First-principles data

| compound | space group | method | result | experiment |
|---|---|---|---|---|
| Mg7Si4O14(OH)2 | C2 | revPBE+D3 | shear modulus (isotropic average) 90.9 GPa; Young's modulus (isotropic average) 224 GPa; isotropic Poisson's ratio 0.232 | - |
| rock-salt europium selenide | - | optB88-vdW | shear modulus (isotropic average) 33.5 GPa; Young's modulus (isotropic average) 81.4 GPa; isotropic Poisson's ratio 0.216; stiffness matrix element C11 127 GPa; stiffness matrix element C12 8.2 GPa; stiffness matrix element C13 8.2 GPa | C11 = 116 GPa (cubic, 77 K), C12 = 12 GPa (cubic, 77 K) |